Calculated properties

trigonal tantalum heminitride (Ta2N) in P-31m, Ga replacing N (Ga_N), lowest of the nonequivalent sites, elemental-reference or zero-vacancy-energy bounds for the rich limits, equilibrium with other compounds disregarded | RPBE on r2SCAN geometries (remark: not checked against measurements) | defect formation energy of dissolved Ga, Ta-rich chemical potentials, bulk Ga reference: 3.50 eV | defect formation energy of dissolved Ga, N-rich chemical potentials, bulk Ga reference: 5.85 eV
cubic tantalum(IV) carbide (TaC) in Fm-3m, P trapped at a vacancy of C, P coordination: 6 Ta, incl. E_f(V_C) vs. elemental C, P source: PH3, H2 released | RPBE on rescaled r2SCAN geometries (remark: not checked against measurements) | solution energy without ZPE correction: 2.30 eV | dissolution energy with r2SCAN zero-point correction: 2.15 eV
tetragonal N3Nb4 in I4/mmm, Pd replacing Nb (Pd_Nb), lowest-energy inequivalent site | r2SCAN (remark: not checked against measurements) | Pd impurity formation energy, referenced to bulk Pd and bulk Nb: 2.47 eV
cubic cobalt disilicide (CoSi2) in Fm-3m, B trapped at a vacancy of Co, B coordination: 8 Si, incl. E_f(V_Co) vs. elemental Co, B source: B2H6, H2 released | r2SCAN (remark: not checked against measurements) | solution energy without ZPE correction: 1.52 eV | heat of solution with zero-point correction: 1.16 eV
WN in Pm-3m, Br trapped at a vacancy of W, Br next to 3 W and 7 N, host N displaced off the lattice sites, including the vacancy's formation, Br taken from Br2 gas, removed W referred to the pure element | r2SCAN+rVV10 on rescaled r2SCAN geometries (remark: not checked against measurements) | solution energy without ZPE correction: 4.64 eV | dissolution energy with r2SCAN zero-point correction: 4.67 eV
trigonal ditantalum carbide (Ta2C) in P-3m1, Au replacing C (Au_C) | RPBE on r2SCAN geometries (remark: not checked against measurements) | heat of solution of gold (references: bulk Au, diamond-phase carbon): 7.92 eV
TaB2 in P6/mmm, Sb on B's site | r2SCAN (remark: not checked against measurements; the ideal crystal is unstable in this method) | Sb impurity formation energy, referenced to bulk Sb and bulk B: 10.61 eV
an extra Ni atom in amorphous SiOCN with 11% H, charge +1, Fermi level at mid-gap, mean over cells' lowest sites | r2SCAN+rVV10 on r2SCAN geometries (remark: not checked against measurements; the glass is a bond-switching model) | E_sol vs. bulk Ni: 2.37 eV | incorporation energy relative to an isolated Ni atom: -2.48 eV
amorphous Al3O3N with one added Ni atom, charge +2, Fermi level at the gap centre, ⟨lowest-energy site⟩ averaged over the simulation cells | DD-PBE0 on r2SCAN geometries (remark: not checked against measurements; a learned potential made the glass; the glass settled further in some cells) | incorporation energy relative to an isolated Ni atom: -2.30 eV
an extra Ir atom in hydrogenated amorphous carbon (a-C:H) with 36% H, charge +1, Fermi level at mid-gap, mean over cells' lowest sites | HSE06 on r2SCAN geometries (remark: not checked against measurements; the glass is a bond-switching model; charge or spin leaves the guest in some cells) | incorporation energy relative to an isolated Ir atom: -3.28 eV
orthorhombic dinickel silicide (Ni2Si) in Pnma, Ir replacing Ni (Ir_Ni), lowest of the nonequivalent sites, elemental-reference or zero-vacancy-energy bounds for the rich limits, equilibrium with other compounds disregarded | r2SCAN (remark: not checked against measurements) | defect formation energy of dissolved Ir, Ni-rich chemical potentials, bulk Ir reference: 0.01 eV | defect formation energy of dissolved Ir, Si-rich chemical potentials, bulk Ir reference: -0.78 eV
tetragonal tungsten silicide (WSi2) in I4/mmm, interstitial He (He_i), most favorable site, He coordination: 4 Si, reference state: He(g) | r2SCAN (remark: not checked against measurements) | solution energy without ZPE correction: 5.84 eV | heat of solution with zero-point correction: 5.99 eV
hexagonal AlCTa2 in P6_3/mmc, B trapped at a vacancy of C, B coordination: 6 Ta, incl. E_f(V_C) vs. elemental C, B source: B2H6, H2 released | r2SCAN+rVV10 on rescaled r2SCAN geometries (remark: not checked against measurements) | solution energy without ZPE correction: 0.16 eV | dissolution energy with r2SCAN zero-point correction: -0.15 eV
cubic hafnium(IV) carbide (HfC) in Fm-3m, Nb replacing Hf (Nb_Hf), chemical potentials bounded by the elemental phases or spontaneous vacancy formation, competing compounds not considered | optB86b-vdW on r2SCAN geometries (remark: not checked against measurements) | defect formation energy of dissolved Nb, Hf-rich chemical potentials, bulk Nb reference: -0.09 eV | defect formation energy of dissolved Nb, C-rich chemical potentials, bulk Nb reference: -1.51 eV
amorphous-phase Na2Si2O5, one He atom, min.-energy site, 1 cell, d(center–nearest atom) = 2.87 Å in pristine glass, min. contact d(He···Na) = 2.87 Å | r2SCAN on r2SCAN+rVV10 geometries (remark: not checked against measurements; a learned potential made the glass) | binding energy of the dissolved species in the host (free gas as zero, negative if bound): 0.00 eV
cubic zirconium(III) nitride (ZrN) in Fm-3m, Be replacing Zr (Be_Zr) | RPBE on r2SCAN geometries (remark: not checked against measurements) | Be impurity formation energy, referenced to bulk Be and bulk Zr: 2.74 eV